First-principles data

crystal  system  theory  remark  stable defect charge at EF − EV = 0, with EV that of a-In2O3 [e]
O vacancy with extra NH, near the a-HfO2/a-In2O3 interface  in the amorphous In2O3, 0.6 Å away from interface 1  HISS  one site in one model; shallow levels aren't counted; the passivant doesn't stay bonded at the defect; the defect moves or rebonds away from this site; includes a wider rearrangement of the stack; a more oxidized form may be more stable  6